## cubic Hf3AuN (space group Pm-3m, #221), -1% biaxial strain parallel to (110)
rVV10 results
volume: 17 Å³ per atom